[HSE06 hybrid DFT] 4H-SiC (P63mc), P on Si's site next to interstitial F, 4H polytype, charge +1, spin 1/2, on the quasi-cubic site of Si, about C1 symmetry, nucleus: C with 1 P at 1.77 Å, 2 Si at 1.83 to 1.90 Å and 1 F at 2.02 Å, with the most spin (remark: this charge is never the stable one): principal ¹³C hyperfine value (smallest in size) = 17.5 MHz, principal ¹³C hyperfine value (middle in size) = 18.3 MHz, principal ¹³C hyperfine value (largest in size) = 218 MHz, core-polarization part of the isotropic ¹³C hyperfine coupling = -78.2 MHz